Calculated properties

Task: estimate the r2SCAN+rVV10 result for the (001) surface of Mg2In2Te5 (space group C2).
Answer: surface energy 0.44 J/m²

Task: estimate the r²SCAN result for CoTa₃(1 1 1) surface (space group Pm3̄n, no. 223).
Answer: work function 3.86 eV

Task: estimate the r²SCAN result for CuTi₂Si₂(0 0 1) surface (space group C2/m, no. 12).
Answer: surface energy 1.99 J/m²

Task: estimate the r²SCAN result for ScNb3C4 (space group Cmmm).
Answer: shear modulus 205 GPa and Young's modulus 492 GPa

Q: What does r²SCAN give for Ni₆Ho₃Si₂ (space group Im3̄m, no. 229)?
A: The shear modulus is 77 GPa and the Young's modulus is 193 GPa.

Task: estimate the r²SCAN result for YCr2B6 (space group Immm) (no spin).
Answer: density 5.23 g/cm³, cohesive energy 5.91 eV/atom and states at Fermi level 0.438 per eV per atom

Task: estimate the r2SCAN+D4 result for Bi₁₀Te₃ (space group R3̄m, no. 166).
Answer: shear modulus 17 GPa and Young's modulus 43 GPa

Q: What does r²SCAN give for TaTiN(0 0 1) surface (space group P4/nmm, no. 129)?
A: The adsorption energy of whole CO2 in r2SCAN is -0.45 eV.

Q: What does r²SCAN give for interstitial Cl in Gd2Mo3O12 (space group P-421m)?
A: The binding energy of one added Cl atom is -0.81 eV, the volume that one added Cl atom takes up is -12.6 Å³ and the change of the cell's net moment with one Cl atom added is 1 μB.

Task: estimate the r²SCAN result for Sn₂GaNb₅(1 0 1) surface (space group I4/mcm, no. 140).
Answer: work function 4.08 eV

Q: What does r2SCAN+U+rVV10 give for the (11-1) surface of VO2(M1) (space group P21/c)?
A: The surface energy is 0.66 J/m².

Q: What does HSE06, as a correction to r2SCAN+rVV10 give for V₂CrRbO₇(1 0 0) surface (space group P2/c, no. 13)?
A: The ionisation energy by HSE06 is 4.79 eV and the electron affinity by HSE06 at the most stable face is 1.73 eV.

Q: What does r²SCAN give for GaTi₂N MAX phase?
A: The magnetic moment is 0.00 μB per atom.

Q: What does r²SCAN give for a neutral missing oxygen atom (V_O) in InBi₃O₆ (space group R3̄, no. 148)?
A: The change of the net moment by a vacancy is 0.00 μB.

Task: estimate the r2SCANh result for Ba₂₄Ge₇O₄₀P (space group I4̄m2, no. 119).
Answer: calculated band gap 0.00 eV

Task: estimate the r2SCAN+rVV10 result for the calcium interstitial (Caᵢ) in ordered InAs₀.₇₅P₀.₂₅ (space group Pmm2, no. 25) (remark: may include the filling of a band).
Answer: binding energy of one added Ca atom -0.67 eV and voltage for one added Ca atom -0.33 V

Task: estimate the r2SCAN+rVV10 result for BiAu₂Er₅ (space group I4/mcm, no. 140).
Answer: volume 25.5 Å³ per atom

Task: estimate the r2SCAN+rVV10 result for SnCaTeO₆ (space group P312, no. 149).
Answer: shear modulus 57 GPa and Young's modulus 145 GPa

Task: estimate the r2SCAN+rVV10 result for Cd₂HgSeS₂(1 0 0) surface (space group Imm2, no. 44).
Answer: surface energy 0.47 J/m²

Q: What does RPBE give for NiGeSi(1 0 0) surface (space group F4̄3m, no. 216) (spin-paired calculation)?
A: The surface energy is 0.89 J/m².

Q: What does r²SCAN give for AlNiTa₄ (space group P4/nbm, no. 125)?
A: The calculated band gap is 0.00 eV.

Q: What does r²SCAN give for Mg₁₂Nd(1 1 2) surface (space group I4/mmm, no. 139)?
A: The work function is 3.50 eV.

Task: estimate the G0W0 with the Bethe-Salpeter equation (from r2SCAN) result for ScInS3 (space group Cmc21).
Answer: energy of the lowest direct exciton by G0W0 and the Bethe-Salpeter equation 3.16 eV and calculated binding energy of the exciton that the optical gap counts 0.26 eV

Task: estimate the r²SCAN result for NiHf15O32 (space group P1).
Answer: magnetic moment 0.00 μB per atom